We ran PBEsol ΔSCF on r2SCAN+rVV10 geometries on a surface Mo atom (bonded to H and 10 Mo; level with the adsorbate-free surface's top heavy atom; one of 4 alike) beside the adsorbed product of the step H2 → H* + H* (H2 dissociates at a bond to H) on Mo(110) (clean surface) (coverage = 0.89/nm2) (remark: the product may have lower forms) and found that its Mo 3d5/2 BE (vs. E_F, one-point calibration to experiment) is 227.73 eV and its Mo 3d5/2 CLS relative to the substrate component is -0.17 eV.